{"formula": "CoPt2Ni", "sg": "P4/mmm, No. 123", "xc": "r2SCAN+SOC", "magnetic moment [μB per atom]": 0.97}
{"formula": "CuGeNO", "sg": "Pmmn", "xc": "MACE-MPA-0 (machine-learned potential)", "remark": "doubtful: it relaxed to a cell whose proportions differ from the given one's by over 8%", "lowest optical phonon at the zone centre (negative if imaginary) [cm⁻¹]": 23.92}
{"formula": "BaSrHf3S8", "sg": "Cm, No. 8", "xc": "DD-r2SCANH", "computed band gap [eV]": 3.07}
{"formula": "HfNb2N", "sg": "P4/nmm, No. 129", "xc": "PET-OMat-S (machine-learned potential)", "remark": "without LO-TO splitting", "highest zone-center phonon [cm⁻¹]": 518}